Within r²SCAN, Ga2Mg4SiY2 in #26 is found to have a formation enthalpy of -0.44 eV atom⁻¹.
beta-BaO8P2Zr was studied in r²SCAN, where its formation enthalpy equals -3.07 eV atom⁻¹.